Simulation summary

Cu₃Mg₂Sc₂ (space group R3̄m, no. 166) | DFT (r2SCAN) | Sc 3d projected DOS at the Fermi level (states/eV per Sc atom): 0.84 | Cu 3d projected DOS at the Fermi level (states/eV per Cu atom): 0.079